Task: estimate the DD-RSH-CAM result for an interstitial H atom in CuNbO₃ (space group P2₁/c, no. 14).
Answer: charge-state transition level (1+/0) referenced to the VBM 2.37 eV and charge-state transition level (1+/0) under the CBM 0.00 eV

Task: estimate the HSE06 result for In on Zn's site next to a vacancy of Zn in wurtzite ZnO (space group P63mc).
Answer: pairing energy (E_F at the VBM, positive = bound) 0.14 eV, pairing energy (E_F at midgap, positive = bound) 1.09 eV, pairing energy (E_F at the CBM, positive = bound) 1.09 eV and pairing energy (neutral defects, positive = bound) 2.59 eV

Q: What does HSE06 give for the GaS₂(11-1) surface (space group P-1, no. 2) (terminated by S over Ga, from the bulk band edges)?
A: The ionization potential is 6.75 eV.

Q: What does r²SCAN+U give for the thortveitite-type manganese pyrophosphate(010) surface (terminated by Mn over 2 O, from the bulk band edges)?
A: The EA is 1.49 eV.

Q: What does r2SCAN give for the zinc-blende manganese selenide(110) surface (terminated by MnSe over MnSe)?
A: The local moment on the manganese atoms nearest the surface is 4.21 Bohr magnetons.

Task: estimate the r2SCAN result for a neutral Cd vacancy in Sr₃Cu₂Cd₂As₄ (space group P-3m1, no. 164) (Cd-rich growth conditions).
Answer: E_f 0.67 eV

Q: What does HSE06 give for the (001) surface of MgHg2CdS4 (space group I-42m) (ending in half a plane of Hg over 2 S, from the bulk band edges)?
A: The ionization potential is 6.38 eV.

Q: What does r²SCAN+rVV10 with HSE06 band edges give for P at the S position in Ba₂TiS₄ (space group Pnma, no. 62) (4c lattice site at (0.19, 0.25, 0.4) in reduced coordinates)?
A: The PL FWHM (300 K, electron capture, initial charge 0) is 0.41 eV.

Q: What does r2SCAN give for a random substitutional alloy of Lu₀.₆₂₅Gd₀.₃₇₅TaO₄ (space group P2/c, no. 13)?
A: The ⟨d_NN(Lu–O)⟩ is 2.35 Å and the ⟨d_NN(Gd–O)⟩ is 2.39 Å.

Task: estimate the r²SCAN with HSE06 band edges result for a F-on-O antisite defect in AgSO₃F (silver fluorosulfate) (space group P2₁, no. 4) (Wyckoff position 2a at (0.06, 0.27, 0.75), chemical potentials most favourable to the defect).
Answer: defect formation energy of the +1 charge state for E_F at the valence band edge -0.53 eV, defect formation energy of the 0 charge state for E_F at the valence band edge 1.07 eV and defect formation energy of the -1 charge state for E_F at the valence band edge 2.97 eV

Task: estimate the r2SCAN result for the LaRh₂SnGe(100) surface (space group P4/nmm, no. 129) (terminated by LaRh₂SnGe over LaRh₂SnGe).
Answer: WF 3.91 eV

Task: estimate the r²SCAN+rVV10 result for CrPTeS₃ (space group C2/m, no. 12).
Answer: energy per unit area required to peel a layer from the bulk 15.8 meV/Å^2, E_exf per atom 59 meV per atom and monolayer E_vac − E_VBM 6.23 eV

Q: What does HSE06 give for the (111) surface of half-Heusler TiPtGe (space group F-43m) (ending in Ge over Pt, from the bulk band edges)?
A: The ionization potential is 5.22 eV.

Q: What does HSE06 give for a Mg vacancy in anti-bixbyite magnesium phosphide (remark: further charges may be stable)?
A: The charge-state transition level (4+/2+) referenced to the VBM is 0.53 eV, the charge-state transition level (4+/2+) under the CBM is 1.71 eV, the charge-state transition level (2+/1-) referenced to the VBM is 0.61 eV, the charge-state transition level (2+/1-) under the CBM is 1.63 eV, the charge-state transition level (1-/2-) referenced to the VBM is 0.82 eV and the charge-state transition level (1-/2-) under the CBM is 1.42 eV.

Q: What does r2SCAN give for a (100)-oriented surface of PbAl₂O₄ (lead aluminate) (space group Ama2, no. 40) (terminated by AlO over O, from the bulk band edges)?
A: The ionization potential is 7.22 eV.

Task: estimate the HSE06 result for an interstitial H atom in ZnBeGe₂N₄ (space group I-4, no. 82).
Answer: charge-state transition level (1+/1-) referenced to the VBM 3.23 eV and charge-state transition level (1+/1-) under the CBM 0.59 eV

Task: estimate the r²SCAN with HSE06 band edges result for Cr on Cu's site in 2H-CuInO2 (space group P63/mmc) (in the growth that favours it most).
Answer: defect formation energy of the +2 charge state for E_F at the valence band edge 3.11 eV, defect formation energy of the +1 charge state for E_F at the valence band edge 2.52 eV and defect formation energy of the 0 charge state for E_F at the valence band edge 3.72 eV

Task: estimate the r2SCAN result for a neutral Zn vacancy in Zn₃Sb₄O₆F₆ (space group I-43m, no. 217) (Zn-rich growth conditions).
Answer: E_f 4.48 eV

Q: What does r²SCAN+rVV10 with HSE06 band edges give for a Te-on-S antisite defect in Bi₂TeS₂ (space group R3m, no. 160) (Wyckoff position 3a at (0, 0, 0.83), chemical potentials most favourable to the defect)?
A: The formation energy with the Fermi level at midgap is 0.08 eV.

Q: What does r2SCAN give for the bixbyite indium oxide(110) surface (space group Ia-3, no. 206) (terminated by InO₂ over In₂O₂ and, on the other side, terminated by In over 3 O)?
A: The surface energy averaged over both terminations is 1.34 J/m^2, the occupied surface-state energy relative to the VBM is 0.32 eV and the mean direction-averaged surface stress (tensile positive) is 1.3 N/m.

Task: estimate the r²SCAN with HSE06 band edges result for a F vacancy in MgGaF₅ (space group C222₁, no. 20) (8c lattice site at (0.2, 0.1, 1.0) in reduced coordinates) (remark: further charges may be stable).
Answer: number of unpaired electrons in the +1 charge state 0.00, number of unpaired electrons in the 0 charge state 1 and number of unpaired electrons in the -1 charge state 0.00

Task: estimate the r²SCAN with HSE06 band edges result for F at the O position in ZnSe₂O₅ (zinc diselenite) (space group Pbcn, no. 60) (4c lattice site at (0, 0.43, 0.25) in reduced coordinates).
Answer: charge-state transition level (1+/0) referenced to the VBM 2.47 eV, charge-state transition level (1+/0) under the CBM 1.94 eV, charge-state transition level (0/1-) referenced to the VBM 2.56 eV and charge-state transition level (0/1-) under the CBM 1.85 eV

Task: estimate the r2SCAN result for dilute-limit As incorporation in MnCoGe (space group P3m1, no. 156) (remark: it replaces Ge; with a chemical potential of 0.0 eV for the replaced atom).
Answer: enthalpy of dissolution of the solute from its elemental form 0.01 eV

Q: What does r²SCAN with HSE06 band edges give for Mg on La's site in La2SiO4Se (space group Pbcm) (site 4d at 0.38 0.54 0.25) (remark: further charges may be stable)?
A: The charge-state transition level (0/1-) referenced to the VBM is 0.80 eV and the charge-state transition level (0/1-) under the CBM is 2.95 eV.